At the PET-OMAD-S (machine-learned potential) level, monoclinic Zn5S2SeTe2 [Cm] (remark: without LO-TO splitting) shows a maximum zone-center phonon frequency (no LO-TO splitting) of 312 cm⁻¹. According to rev-vdW-DF2, triclinic SbAsSe4 [P-1] (remark: doubtful: this method may have relaxed the cell to another structure than the given one) has a harmonic average of the effective mass of holes over crystal directions of 0.269 m0. According to PET-OMat-S (machine-learned potential), orthorhombic Nb2Ru5Co [Pmmm] has a lowest zone-centre optic mode frequency (negative when imaginary) of 123.6 cm⁻¹. At the DFT (PBEsol) level, monoclinic CuZnS2O8 [C2/m] (+2.25% (001) biaxial strain) shows an atomic volume of 11.4 Å³ per atom. According to HSE06+BSE, rhombohedral LiFeHfSnO6 [R3] (same cell size and shape as LiFeHfTiO6) has a binding energy of the lowest zero-momentum exciton of 0.971 eV, an energy of the first bright exciton of 3.773 eV and a n_BSE(589 nm) of 2.085. According to r²SCAN+rVV10, trigonal ZrSn3Se6Te2 [P3m1] has an atomic volume of 27.8 Å³ per atom. At the HSE06 hybrid DFT level, wurtzite zinc selenide [P6_3mc] shows a computed E_g^dir of 2.377 eV and a harmonic average of the effective mass of holes over crystal directions of 0.315 m0. When it is measured, the band gap is 2.8 eV (wurtzite). When ZnSe (zincblende, F-43m) is measured, the hole mass is 0.6 m_e. At the DFT (PBEsol) level, tetragonal MoCo3Si2 [P4/mmm] shows a lowest zone-centre optic mode frequency (negative when imaginary) of 126.0 cm⁻¹. At the r²SCAN-L level, cubic MgScPdNi [F-43m] shows a formation enthalpy of -0.55 eV per atom. According to PET-OMat-S (machine-learned potential), orthorhombic FeMnPtAu5 [Pmm2] has a lowest zone-centre optic mode frequency (negative when imaginary) of 43.25 cm⁻¹. According to PET-OMAD-S (machine-learned potential), Al4P3Bi [I-42m] (remark: without LO-TO splitting) has a maximum zone-center phonon frequency (no LO-TO splitting) of 422 cm⁻¹. At the DFT (PBEsol) level, trigonal Ag3HfRh8 [P3m1] (remark: without LO-TO splitting) shows a maximum zone-center phonon frequency (no LO-TO splitting) of 342 cm⁻¹. At the r²SCAN+rVV10 level, orthorhombic MnFe2B4 [Immm] (remark: doubtful) shows an atomic volume of 7.8 Å³ per atom. At the DFT-LDA level, CdI2-type vanadium ditelluride (+1% uniaxial deformation along [0001], cell otherwise fixed) shows a density of states N(E) averaged over approximately E_F ± 0.2 eV of 0.839 states/eV per atom, an average electron speed at the Fermi level of 2.818 10⁵ m/s, a degree of spin polarisation around E_F of -1.74 %, a largest local spin magnetic moment μ_spin of 0.482 μ_B, a magneto-crystalline anisotropy energy (MAE) per volume (positive values favour an easy axis) of -0.812 MJ/m³ and an orbital moment of the most magnetic element of 0.000 μ_B. According to r²SCAN+rVV10, monoclinic Bi2GaSbTe6 [Cm] has a harmonic average of the effective mass of holes over crystal directions of 0.204 m0 and an energy per atom referenced to the Pm-ordered phase with 30% unlike pairs of -5.586 meV per atom. At the Stillinger-Weber (force field) level, tetragonal Hg3S2Se [P-4m2] (P-4m2 chemical order, 44% hetero-pairs) shows an energy per atom referenced to the P-4m2-ordered phase with 22% unlike pairs of -0.183 meV per atom.